First-principles data

Q: What does rev-vdW-DF2 give for the reaction AlH(hfac)* → AlH* + hfac* on Al/Cu-terminated η2-CuAl(001) (axes b < c < a) (hfac: hexafluoroacetylacetonate) (remark: this method puts whole depositions too far uphill)?
A: The surface reaction energy ΔE, each adsorbate in its own cell is 0.78 eV.

Task: estimate the r2SCAN result for an In atom (bonded to 5 O; 3.45 Å from the defect) at an O vacancy with one H 2.1 Å away (charge -1; as H on metal; the missing O was bonded to 1 Ga and 2 Zn; the metals nearest to the vacant site are Zn at 1.4 Å, Ga at 1.6 Å, Zn at 2.8 Å, Zn at 3.4 Å and Zn at 3.6 Å) in amorphous InGaZnO4 (remark: not checked against measurements; a learned potential made the glass; metals trap two of the electrons, and in HSE06 such forms are almost never as stable as charge +1; without the cell's charged background, about 0.2 eV higher per unit of positive charge; with the core hole its sign may differ).
Answer: In 1s binding energy shift without final-state effects, relative to the In average in the defect-free film -0.01 eV and In 1s binding energy shift without final-state effects, relative to the same atom in the absence of the defect 0.05 eV

Q: What does optB88-vdW//rev-vdW-DF2 give for the reaction TiCpCl3(g) + 1/2 Si2Cl6(g) + 7/2 H2(g) → TiSi(s) + CpH(g) + 6 HCl(g) (remark: this method missed its lab check, putting depositions too far uphill)?
A: The electronic energy change of the reaction, ΔE is 5.94 eV, the ΔrG at 200 °C, pi = 1 bar for every gas is 4.49 eV, the ΔrG at 300 °C, pi = 1 bar for every gas is 4.18 eV and the ΔrG at 400 °C, pi = 1 bar for every gas is 3.89 eV.

Task: estimate the r2SCAN result for Mo diffusion along the Σ5(210)[001] STGB in fcc Ir (remark: this method missed its lab check).
Answer: Q = E_f + Em along [001] (E_f = 0 if no defect must form) 2.94 eV, Q = E_f + Em along [1-20] (E_f = 0 if no defect must form) 3.30 eV, change in diffusion activation energy from bulk to boundary (direction of lowest activation energy) -1.70 eV and activation energy in the easiest direction minus the bulk value, plus the segregation energy -1.79 eV

Q: What does rev-vdW-DF2//r2SCAN+rVV10 give for the reaction H2S(g) → SH* + H* (dissociative adsorption; SH goes to the In atom and H to the As atom) at a threefold atom at the trench's edge and the dimer atom that it bears (bare In and bare As) on clean InAs(001)(2×4)-β2 (surface supercell of 2.96 nm²) (remark: r2SCAN+rVV10 missed its lab check on barriers)?
A: The Ea (relative to the adsorbed state) is 0.68 eV, the apparent barrier referenced to separated reactants is 0.13 eV and the reverse barrier is 0.82 eV.

Q: What does HSE06 give for the Mn–Cd complex (Mn_Ga–Cd_Ga) in wurtzite GaN (charge 0, spin 3/2, about Cs symmetry, nucleus: Ga with 4 N at 1.93 to 2.00 Å, 3.17 Å from the atom with the most spin)?
A: The ⁶⁹Ga quadrupolar coupling constant CQ is 17.2 MHz, the ηQ is 0.08, the local spin population from Voronoi analysis is 0.005 electrons, the atomic s spin population ρs (PAW sphere) is 0.003 electrons, the atomic p spin population ρp (PAW sphere) is 0.003 electrons and the d-projected spin magnetization within the atom's PAW sphere is -0.001 electrons.

Q: What does r2SCAN+rVV10 give for Si dangling bond back-bonded to two Si and one O near the HfO2/Si(001) interface (0.4 Å into the Si from interface 1, the upper (001) face of Si against HfO2, total charge 0, reaction: Si• + HCl → Si-Cl + H) (remark: one path at one site in one model; the released atom ends up bonded, not free; the start was held apart, and is no minimum; not checked against measurements)?
A: The initial-state energy, EIS, with the lone neutral dangling bond and HCl in the gas phase as the energy zero is 0.67 eV.

Q: What does r2SCAN with a full core hole give for an O atom (neighbours Ga at 1.86 Å (which has 4 O), Ga at 1.87 Å (4 O), Ga at 1.92 Å (4 O); 2.36 Å from the defect) at an O vacancy (charge 0; the missing O was bonded to 3 Ga; nearest metals Ga at 1.6 Å, Ga at 1.8 Å, Ga at 2.1 Å, Ga at 3.1 Å and Ga at 3.3 Å) in amorphous Ga2O3 (remark: such values missed their lab check; a learned potential made the glass)?
A: The O K-edge NEXAFS onset shift referenced to the same atom without the defect is -0.27 eV and the ΔE_centroid (O K-edge XAS, relative to the same atom without the defect) is -0.07 eV.

Task: estimate the TASK on r2SCAN+rVV10 geometries result for a polar Pca2_1 HfO2(001) slab between the (110) faces of two molybdenum electrodes shorted together (8 cation planes thick, bcc Mo strained to fit the film, abrupt single-domain model, polarization counted from cubic fluorite, with 1/2 O removed for each outermost cation at its top interface, polarized away from the top interface) (remark: not checked against measurements).
Answer: n-type Schottky barrier shift at the top interface with respect to the stoichiometric case -0.25 eV

Q: What does optB88-vdW on rev-vdW-DF2 geometries give for an ordered monolayer of the carboxylic acid C11H5F17O2 (R-COOH → RCOO* + ½ H2, R = 1H,1H,2H,2H-perfluorodecyl) on (110) face of bare copper (2-molecule cell, 3.72 molecules/nm²) (remark: not checked against measurements; noisy by about 0.05 eV)?
A: The bare-substrate work function is 4.77 eV.

Q: What does r2SCAN give for a Zn atom (bonded to 5 O; 3.78 Å from the defect) at an O vacancy (charge +2; the missing O was bonded to 2 In and 1 Zn; nearest metals Zn at 2.3 Å, In at 2.3 Å, In at 2.5 Å, Zn at 3.0 Å and Zn at 3.1 Å) in amorphous In-Zn oxide (In:Zn = 5:1) (remark: not checked against measurements; a learned potential made the glass; without the cell's charged background, about 0.2 eV higher per unit of positive charge; with the core hole its sign may differ)?
A: The Zn 1s binding energy shift without final-state effects, relative to the Zn average in the defect-free film is -0.05 eV and the Zn 1s binding energy shift without final-state effects, relative to the same atom in the absence of the defect is 0.19 eV.

Q: What does rev-vdW-DF2 give for the dissociation of adsorbed CH3CH2OH into adsorbed CH3CH2O and H on (CH3)3CN-precovered Mo(110) (2.9 (CH3)3CN per nm²) (A = 1.75 nm²) (remark: this method missed its lab check on clean surfaces' barriers)?
A: The activation energy from the adsorbed reactant is 0.37 eV and the reverse reaction barrier with respect to separately adsorbed products is 1.89 eV.

Q: What does PBEsol on r2SCAN+rVV10 geometries give for the HfN(110)/wz-AlN(0001)/HfN(110) stack in short circuit (single-domain slab with 8 cation planes, HfN in the NaCl structure strained to fit it, atomically abrupt interfaces) (remark: the same calculation in HSE06 missed its lab check)?
A: The EC − EF at the interface that the polarisation points away from is 2.37 eV, the electron injection barrier at the electrode to which the polarization points is 1.37 eV, the EF − EV at the interface that the polarisation points away from is 1.82 eV and the Φp (P pointing toward the interface) is 2.82 eV.

Q: What does LDA give for monolayer SnGeSeTe in the SnS structure (Ge, Te above, Sn, Se below) (in a form that is relaxed from a start with the two planes slid opposite ways, and the metals close together between the chalcogens, on the polar form's lattice) (remark: not checked against measurements)?
A: The total energy with respect to the polar structure is 233.82 meV per 4-atom cell.

Q: What does PBEsol give for a homoepitaxial Ru adatom at the A step of Ru(0001) (square microfacet, Al in every third edge site) (remark: the same calculation in r2SCAN+rVV10 missed its lab check on barriers; the added element's arrangement is assumed)?
A: The ΔEES for the exchange mechanism, ETS(descent) − ETS(terrace) is -0.054 eV.

Task: estimate the PBEsol on HSE06 geometries result for Ni at the Zr position (Ni_Zr) in m-ZrO2 (charge +2, spin 1, about C1 symmetry, nucleus: Ni with 6 O at 1.84 to 2.00 Å, part of the defect, 1.92 Å from the atom with the most spin) (remark: a lower, rearranged state exists).
Answer: local spin population from Voronoi analysis 0.034 electrons

Task: estimate the DD-r2SCAN result for Rh at the Hf position (Rh_Hf) in HfZrO4 (Pc) (overall spin moment 1 μB when the defect charge is -2, 0 μB when it is -3, metastable arrangement when it is -3) (remark: a lower electronic state was found; one vibration describes it poorly; such values missed their lab check).
Answer: Huang–Rhys factor on the q = -2 potential energy surface, starting from the q = -3 structure 47, energy of the effective phonon mode at charge -2, 1D configuration coordinate for the -2/-3 transition 24 meV, Huang–Rhys factor on the q = -3 potential energy surface, starting from the q = -2 structure 37 and energy of the effective phonon mode at charge -3, 1D configuration coordinate for the -2/-3 transition 32 meV

Q: What does LAK on r2SCAN geometries give for InP:Pb (F-43m, [Pb] = 1.2×10²¹ cm⁻³, 6.25% of the In sublattice) (periodically arranged neutral impurities, cell dimensions from r2SCAN+rVV10 for the undoped crystal, no spin-orbit interaction) (remark: not checked against measurements; its carriers are neither clearly free nor bound)?
A: The calculated mean energy of the majority-spin Pb s level in the gap above the valence band edge is 1.13 eV, the calculated E_min − E_VBM of the majority-spin Pb s in-gap band is 0.91 eV, the calculated top of the majority-spin Pb s level in the gap above the valence band edge is 1.20 eV, the fractional occupation of the majority-spin Pb s level within the gap is 100 % and the localisation on Pb of the majority-spin Pb s defect level in the gap is 28 %.

Q: What does LAK on r2SCAN geometries give for a Ga atom (bonded to 4 O; 3.52 Å from the defect) at interstitial H (charge -1; as H on metal; nearest metals Zn at 1.8 Å, Zn at 1.8 Å, Zn at 2.5 Å, Zn at 2.7 Å and In at 3.0 Å) in amorphous In-Ga-Zn-O (In:Ga:Zn = 1:1:2) (remark: such values missed their lab check; a learned potential made the glass; usually not the lowest form at this charge)?
A: The ⁷¹Ga quadrupole coupling constant (C_Q) is -11.4 MHz.

Task: estimate the r2SCAN result for the recoil ejection of H from the surface of Si(111):H (1 H per top Si) + 5.2 HF/nm² (H knocked outward at 0° to the surface normal, starting 1.44 Å below the highest atom, 1 H-Si bond to the substrate, 1.15 nm² supercell at 0 K) (remark: this method missed its lab check on differences between elements' cohesive energies).
Answer: frozen-geometry removal energy E_rem of neutral H 3.71 eV

Q: What does r2SCAN-D4//ωB97X-D3(BJ) give for the gas-phase silylation MoH2Cp2 + Si2Cl6 → MoH(SiCl3)Cp2 + SiHCl3 (remark: not checked against measurements)?
A: The enthalpy change of the reaction at 298 K is -73.2 kJ mol⁻¹.

Task: estimate the LAK on r2SCAN geometries result for the 96 O atoms in amorphous ternary oxide containing indium and zinc in a mole ratio of 2 to 1 (defect-free, melt-quenched sample 7) (remark: such values missed their lab check; a learned potential made the glass).
Answer: mean absolute ¹⁷O NQCC (C_Q) over all O nuclei 2.57 MHz, mean absolute ¹⁷O C_Q of the 20 OM3 sites (M = metal) 3.76 MHz and mean absolute ¹⁷O C_Q of the 76 OM4 sites (M = metal) 2.26 MHz

Task: estimate the LAK on r2SCAN geometries result for a Zn atom (bonded to 4 O; 3.06 Å from the defect) at interstitial H (charge +1; as a hydroxyl; nearest metals Zn at 2.3 Å, Zn at 2.3 Å, Zn at 2.5 Å, Zn at 2.6 Å and Zn at 2.6 Å) in amorphous Ga-Zn oxide (Ga:Zn = 1:5) (remark: such values missed their lab check; a learned potential made the glass).
Answer: ⁶⁷Zn quadrupole coupling C_Q (eQV_zz/h) 16.1 MHz

Q: What does harmonic transition-state theory on optB88-vdW//rev-vdW-DF2 give for the reaction Rh(CH2CHCHCH2)(Cp)* → Rh(Cp)* + CH2CHCHCH2* on Rh(111) precovered with 5.7 NH per nm² (A = 1.57 nm²) (remark: the same calculation in rev-vdW-DF2 missed its lab check on clean surfaces' barriers; an adsorbate's ring lies on the surface, and has nearly left its metal; an adsorbed state may be short-lived; the barrier may be too high, as the path starts above the reactants' lowest state; the saddle has no imaginary mode on a rigid slab; DFT didn't follow the whole path; may be too fast, as any rise to the separated fragments isn't counted)?
A: The log10(kf/s⁻¹) at 200 °C is 4.4, the log10(kf/s⁻¹) at 300 °C is 5.9 and the log10(kf/s⁻¹) at 400 °C is 7.0.